DFT results

Formula; Method; Result
sample 2 of the contact of amorphous Hf₀.₅₀Si₀.₅₀ on silicon with Si replaced by As at plane 5, site 2 (4 Si neighbours); r2SCAN meta-GGA; "V_doped − V_undoped 4.76 Å^3; residual energy E_res after removing the dopant 0.00085 eV; residual volume change after dopant removal (absolute value) 0.35 Å^3"
B for Si in plane 5 (site 2, with 4 Si as neighbours) at a contact of amorphous Ti0.50Si0.50 on Si, sample 20; r2SCAN meta-GGA; "V_doped − V_undoped -11.1 Å^3; residual energy E_res after removing the dopant 0.00028 eV; residual volume change after dopant removal (absolute value) 0.13 Å^3"
substitutional arsenic impurity at the a-Ti₀.₅₀(Si,Ge)0.50-on-Si₀.₅Ge₀.₅ contact (sample 15, atomic plane 1, Si site 1, first shell of 3 Ge and 1 Si); HSE06 (VASP, unrelaxed); "energy of segregation from the bulk -0.91 eV; change in electron Schottky barrier height -0.650 eV"
phosphorus substituted for silicon at site 6 (next to 4 Ti and 3 Si) in atomic layer 1 of wide sample 4 of an amorphous Ti₀.₅₀Si₀.₅₀ contact on silicon; HSE06 + SOC; "energy of segregation from the bulk -0.95 eV; change in electron Schottky barrier height 0.006 eV"
Si⁰–Si²⁺–O pathway for silicon migration in model H of the Si(110)–SiO₂ interface (case 9: r_Si–Si = 2.36 Å, θ_Si–O–Si = 122°); r2SCAN (VASP, relaxed, arrangements: 3); formation energy (reference: atom in c-Si) 2.81 eV
a Σ13(320) grain boundary in Mo, second form, with C in hole 1 and C in hole 2; HSE06 (our DFT code, on a learned potential's structure, coarse mesh); segregation energy per point defect -2.67 eV
surface oxygen on a monolayer Pd film on Ru(0001) after 1 × 10⁻⁶ Torr·s of O₂ at 700 K; kinetic Monte Carlo on r2SCAN (VASP); O* coverage 0.00 ML
surface oxygen on a monolayer Mo film on W(110) after 3 × 10⁻⁶ Torr·s of O₂ at 300 K; BEEF-vdW (VASP); "adsorption energy of the last-adsorbed oxygen atoms -3.48 eV; integral adsorption energy per O atom -3.90 eV"